At the r2SCAN+rVV10 with HSE06 band edges level, K at the Al position in ordered AlSb₀.₇₅As₀.₂₅ (P4̄3m) (chemically ordered alloy, growth conditions giving the lowest formation energy, Δμ(K) = -1.21 eV, Δμ(Al) = -0.43 eV with respect to elemental K and Al) (remark: not converged with the cell's size; the defect may not keep this charge in a larger cell; not checked against measurements) shows a formation energy with Fermi level at valence band top (charge +3) of 3.85 eV.

According to r2SCAN meta-GGA, Mg-doped Ge (Fd-3m, 6.8×10²⁰ cm⁻³, 1.56 at.% substitutional Mg) (periodically repeated neutral dopants, lattice constants fixed at the undoped r2SCAN values, no SOC, L-point conduction band edge) (remark: not checked against measurements; the band is ill-defined at some k-points; the mass is rough, as the band is strongly mixed) has a band velocity relative to the undoped band's (corrected for the array's band folding, at the Fermi surface) of 0.88.

According to PBEsol on r2SCAN geometries, Mg-for-W substitution in amorphous W₆₄B₂₀N₁₆ (averaged over sites) (remark: not checked against measurements; a learned potential made the glass) has a substitution energy (against bulk Mg and bulk W) of 0.93 eV.

At the r2SCAN with HSE06 band edges level, Ir on Zn's site in zinc-blende ZnS (F-43m) (remark: such peaks were too low in GaN) shows an emission peak if radiative (electron capture at charge +1) of 2.01 eV.

At the r2SCAN meta-GGA level, interstitial Rh in amorphous Ga₂O₃ (net charge -1, mean of per-cell minimum-energy sites) (remark: a learned potential made the glass; charge or spin leaves the guest in some cells) shows a Bader charge of Rh of 0.33 e and a net spin moment of 0.0 μB.

At the r2SCAN+rVV10 level, trimethylsilyldimethylamine adsorbed on unpassivated ruthenium (101̄0) (coverage 1.09 per nm², reacted: split into SiC4H12N (on Ru) and CH3 (on Ru), 1 Si-C bond opened) (remark: this method missed its lab check; other products may be lower) shows a reactive adsorption energy from the gas (negative if exothermic) of -2.92 eV.

According to r2SCAN+rVV10, the etch step (*Ge)(*GeH)2GeH + CF2(g) → (*Ge)(*GeH)GeH-CF2-*GeH (CF2 inserting into the Ge-Ge chain bond) on Ge(110) surface with each topmost Ge atom bonded to one H atom (simulation cell of 1.36 nm²) (remark: this method missed its lab check on barriers; a barrierless path may exist) has an activation barrier (from the adsorbed state) of 0.63 eV, a transition-state energy (relative to the separated reactants) of 0.47 eV, a reverse barrier of 1.77 eV and an overall barrier (largest rise from any state to a later one) of 0.63 eV.

According to HSE06 (partly with r2SCAN force constants) + T-matrix and Boltzmann transport, interstitial C in zinc-blende GaP (F-43m) (charge +1, 1 unpaired electron, no free-carrier scattering, 1e20 defects/cm³) (remark: the same calculation in r2SCAN missed its lab check on dopants that give free carriers; the defect's scattering is probably a little low; leaves out scattering by the defect's spin or reorientation; from a small supercell, whose images affect the defect strongly) has a mean phonon-defect scattering rate from the force-constant change alone (0.5 THz) of 0.038 ns⁻¹, a mean phonon-defect scattering rate from the force-constant change alone (1 THz) of 0.75 ns⁻¹, a mean phonon-defect scattering rate from the force-constant change alone (1.5 THz) of 5.9 ns⁻¹, a mean phonon-defect scattering rate from the force-constant change alone (2 THz) of 43 ns⁻¹ and a mean phonon-defect scattering rate from the force-constant change alone (3 THz) of 62 ns⁻¹.

According to LDA + Kubo-Greenwood on PBEsol geometries, randomly distributed O interstitials in Ni₃Al (Pm3̄m) (defect-to-lattice-site ratio 5.8:100, initial spin moments aligned parallel, no thermal displacements, directional average) (remark: not checked against measurements; any ferromagnetism of this host is weak, and may not be real) has a residual resistivity of one spin channel alone (spin parallel to the starting moments) of 240 μΩ cm and a residual resistivity of one spin channel alone (spin antiparallel to the starting moments) of 210 μΩ cm.

According to r2SCAN on r2SCAN+rVV10 geometries, an isolated slab with 8 metal-atom layers built from bulk ferroelectric Pca21 HfO₂ in the (011) orientation (P ∥ c, 3 H₂O(ads) per face and 1 H⁺ transferred (+ face → − face) per 37 Å² cell) (remark: not checked against measurements; the bare film is only metastable) has an energy change from the bare film (per cell, taking up H2O, negative if favorable) of -9.500 eV.

At the rev-vdW-DF2 level, an ordered monolayer of the thiol C11H25NS (R-SH → RS* + ½ H2, R = 11-aminoundecyl) on bare W(110) (4.04 molecules per nm², 2 per cell) (remark: not checked against measurements) shows a reaction energy per molecule (from the uncoated surface and the gas, negative if favourable) of -3.36 eV, a reaction energy per area (from the uncoated surface and the gas, negative if favourable) of -13.6 eV/nm² and a work function of the uncoated surface of 5.07 eV.

At the LAK on r2SCAN geometries level, a Ga atom (bonded to 4 O; 3.73 Å from the defect) at interstitial H (charge -1; as H on metal; nearest metals Ga at 1.7 Å, In at 1.9 Å, In at 2.3 Å, Zn at 3.2 Å and Ga at 3.5 Å) in amorphous phase of In-Ga-Zn-O with 3:1:2 cation stoichiometry (remark: such values missed their lab check; a learned potential made the glass; usually not the lowest form at this charge; the sign means little, as η is near 1) shows a quadrupole coupling C_Q of ⁷¹Ga of 8.1 MHz.

At the RPBE//r2SCAN+rVV10 level, the reaction OH* + NH3 → NH2* + H2O (surface group's replacement) on hydroxylated wurtzite ZnO(0001) surface with a bridging OH density of 5.6 nm⁻² (A = 1.08 nm² per surface cell) (remark: not checked against measurements; the polar slab has an unscreened field) shows an adsorption energy before reaction (negative if bound) of -0.70 eV.

According to LAK on r2SCAN geometries, an O atom (bonded to 2 In and 2 Zn at 1.94 to 2.24 Å) in amorphous In-Zn oxide (In:Zn = 1:2) (defect-free, quenched sample 5) (remark: such values missed their lab check; a learned potential made the glass) has a quadrupole coupling C_Q of ¹⁷O of 1.77 MHz.

According to HISS, Ru on In's site in bixbyite In2O3 (Ia-3) (on the In site with 6 O neighbours at a mean 2.18 Å, net spin 3 μB at charge +2 and 2 μB at charge +1) (remark: the host also self-traps holes; such values missed their lab check) has an emission width at 0 K (hole capture at charge +1) of 0.48 eV.

According to DFT-LDA, Pca2₁ HfO₂ with 12.5% La on cation sites, compensated by vacancies on 3.12% of O sites ((001)-oriented film at +2% epitaxial strain, biaxial, one Hf₂₈La₄O₆₂ special quasirandom structure, uniform switching through the Pbcm phase, oxygen ions passing through the cation planes) (remark: not checked against measurements; the polar phase is strongly distorted; includes an atom's hop to another site) has a switching barrier of 174.5 meV per formula unit, an energy of the reversed state relative to the start, with the dopants left in place of 48.1 meV per formula unit and a spontaneous polarization (half the charge switched along c) of 74.9 μC/cm².